{"compound": "LaY2LuO6", "space_group": "P3m1, #156", "method": "WC", "remark": "doubtful: it includes the strain energy of another functional's geometry", "formation energy per atom [eV atom⁻¹]": -3.53}